Crystal; Space group; Case; Functional; Remark; Result; lab value
B₂NP; Pmn2₁; -; PET-OMAD-S (machine-learned potential); without LO-TO splitting; top zone-centre optical mode 990 cm-1; -
LiAlS2; I-42d; -; QSGW; -; calculated energy gap 5.73 eV; -
PtTa; P4/nmm; +3% biaxial strain in (100), no Poisson relaxation; DFT-PBEsol; -; "DOS within ~0.2 eV of EF 0.479 states/eV per atom; Fermi-surface average of vF 5.504 10⁵ m/s; strain energy Es 45.80 meV per atom; average in-plane normal stress (+ tensile, − compressive) 13.80 GPa"; -
clausthalite (lead selenide); -; under biaxial strain of -0.5% in the (110) plane; GFN1-xTB (tight binding); -; "strain energy Es 0.699 meV per atom; average in-plane normal stress (+ tensile, − compressive) -0.893 GPa"; -
AgW₃; Pm3̄m; -; DFT-PBEsol; -; electrical resistivity at 300 K 12.3 uOhm cm; -
In2GaTe3; P-3m1; -1% biaxial strain in the (0001) plane; DFT-r2SCAN; -; (0001) out-of-plane strain 0.930 %; -
Ga₅PdSc; P4/mmm; -; MS2; -; formation enthalpy -0.54 eV atom⁻¹; -
TaAgCo2; P4/mmm; -; DFT-r2SCAN; -; "phonon contribution to the basal-plane electrical resistivity at room temperature 14.15 uOhm cm; ρph(300 K) along c 17.69 uOhm cm; electron-phonon coupling parameter 0.070; electron mean free path at room temperature 25.57 nm"; -
NiAu2Ag; Cm; -; MACE-MPA-0 (machine-learned potential); -; B0 123 GPa; -
BaIr₂Ti₂; I4/mmm; -; LDA (VWN); -; calculated energy gap 0.00 eV; -
zinc-blende magnesium selenide; F4̄3m; under 0.5 GPa; DFT-r2SCAN; -; atomic volume 25.9 Å³/atom; -
GeO₈SiZn₄; F4̄3m; -; PET-MAD-S 1.6 (machine-learned potential); -; atomic volume 10.0 Å³/atom; -
AlInP₂; P4̄m2; under biaxial strain of +0.5% in the (110) plane; DFT-PBEsol; -; "strain energy Es 0.369 meV per atom; average in-plane normal stress (+ tensile, − compressive) 0.518 GPa"; -
AlGa₃N₃P; Pm; uniaxial strain ε = -1.6% along [100]; DFT-PBEsol; without LO-TO splitting; top zone-centre optical mode 643 cm-1; -
rhombohedral bismuth ferrite; R3c; -3% biaxial strain in (0001), no Poisson relaxation; DFT-PBEsol; -; "largest local spin magnetic moment μ_spin 3.401 μ_B; strain energy Es 26.54 meV per atom; average in-plane normal stress (+ tensile, − compressive) -12.54 GPa"; unstrained BiFeO3 (R3c): ordered moment = 3.75 μB (for Fe)
MoRuW₂; Fm3̄m; -; DFT-HSE06; -; atomic volume 15.1 Å³/atom; -